We ran r2SCAN on Y5Pd2 [C2/c] and found that its average volume per atom is 27.5 Å³ per atom.
We ran r²SCAN+rVV10 on RbTlHfSe3 [P21/m] and found that its average volume per atom is 29.1 Å³ per atom.
When Na2ZnNb(PO4)3 [Cc] is calculated with HSE06, the average volume per atom is 12.8 Å³ per atom.
We ran r2SCAN on Hf2MoTl [Fm-3m] and found that its average volume per atom is 19.9 Å³ per atom.